DFT results

We ran r2SCAN on the vacancy-calcium pair (V_O–Ca_Hf) in monoclinic HfO2 (lowest formation energy configuration for each q) (remark: the supercell may bias an open shell's anisotropy; not checked against measurements) and found that its linear strain dependence of the formation energy under in-plane biaxial tension on (001), defect charge -1, Fermi level pinned at the valence band edge is -91 meV/% and its rate of change of formation energy with axial tensile strain, stress applied along [100] only, charge -1, electron chemical potential at the valence band maximum is -81 meV/%.